## interstitial C near the interface of SiO2 on the polar faces of 4H-SiC, 0.9 Å into the amorphous SiO2 from interface 2, the C face, (000-1), of 4H-SiC against SiO2, bonded to 2 O + 1 Si at charge +1, bonded to 2 O + 2 Si at charge -2
DFT-r2SCAN results
remark: one site in one model; shallow levels aren't counted; includes a wider rearrangement of the stack
charge state of lowest formation energy for E$_F$ from E$_v$ to E$_c$ of 4H-SiC: 0.00 e